When MgRh₂Bi [P4/mmm] is calculated with r2SCAN, the V_zz at the Bi nucleus is -4.02 ×10²¹ V/m², the Bi quadrupolar asymmetry parameter η_Q is 0.00, the magnitude of e²qQ/h at the Bi site is 41.1 MHz and the highest nuclear quadrupole resonance frequency of bismuth is 6.84 MHz. When PbSn₂GeBr₈ [P2/m] is calculated with r2SCAN+rVV10, the convex hull distance ΔE_hull is 54 meV atom⁻¹, the cohesive energy per atom is 2.93 eV atom⁻¹, the density is 4.78 g/cm³ and the formation energy per atom including spin-orbit coupling is -0.737 eV atom⁻¹.